Computed values

## 4H-silicon carbide, zirconium substituting for silicon (Zr_Si), 4H polytype, quasi-cubic (k) Si site, neutral
PBEsol results
remark: from a small supercell, whose images affect the defect strongly
distance from Zr to C (the 3 nearest C): 2.09 Å
stretching force constant between Zr and C (the 3 nearest C): 14.0 eV/Å²
distance from Zr to C (the 4th nearest C): 2.13 Å
stretching force constant between Zr and C (the 4th nearest C): 12.1 eV/Å²